{"compound": "otherwise hydrogen-covered, 2×1-reconstructed (001) surface of silicon", "system": "reaction Ga(CH3)2* + H* → GaCH3* + CH4(g) (elimination from an adsorbed fragment; the group's CH3 leaves with the other site's H, and its Ga atom bonds to that site) at neighbouring atoms of two dimers in one row (Si-Ga(CH3)2 and Si-H), 2.36 nm² supercell", "method": "transition-state theory on RPBE//r2SCAN+rVV10", "remark": "not checked against measurements", "log10 of the rate constant of crossing the barrier in s⁻¹ (400 °C)": -2.2, "log10 of the rate constant of crossing the barrier in s⁻¹ (600 °C)": 1.1, "log10 of the rate constant of crossing the barrier in s⁻¹ (800 °C)": 3.2, "log10 of the rate constant of crossing the barrier in s⁻¹ (1000 °C)": 4.6}
{"compound": "2H-molybdenum(IV) sulfide", "space_group": "P63/mmc", "system": "H-F pair (H_i–F_S), 2H polytype, at the measured lattice, charge -1, Cs symmetry, local vibrational mode: the 3rd highest of 4", "method": "r2SCAN meta-GGA", "share of the mode's kinetic energy (on the defect's H)": 0.97, "angle of the motion from the c axis (for the defect's H) [degrees]": 77}
{"compound": "amorphous Si3N4 surface terminated with 4.3 NH2 and 4.3 NH per nm²", "system": "etch step (*N)SiF3 + HF(g) + HF(g) → *NH + HF(g) + SiF4(g) (HF breaking the last Si-N back bond, with a second HF as the proton's relay; once the site has reacted with 2 HF), initial d(Si-F) = 1.57, 1.58, 1.59 Å and d(Si-N) = 1.68 Å at the reacting Si, 1.68 Å bond broken, cell area 1.16 nm²", "method": "HSE06-D3(BJ)//r2SCAN+rVV10", "remark": "not checked against measurements; its edge-sharing tetrahedra may be unusually reactive; one patch of a glass that a learned potential made; one site of one small amorphous model; the reference surface relaxed to a lower form; the surface is metastable, as it has a lower form", "reaction energy (from the separated reactants to the separated products) [eV]": -0.37}
{"compound": "wurtzite ZnO", "space_group": "P63mc", "system": "Mg on Zn's site next to Sn on Zn's site, charge +1, spin 1/2, about Cs symmetry, nucleus: Sn with 4 O at 2.02 to 2.03 Å, part of the defect and with the most spin", "method": "r2SCAN on HSE06 geometries", "remark": "probably depends on the cell's size; the isotropic part lacks core polarization", "isotropic ¹¹⁹Sn hyperfine coupling a [MHz]": -7801, "axial ¹¹⁹Sn hyperfine coupling b (A∥ = a + 2b) [MHz]": -0.11}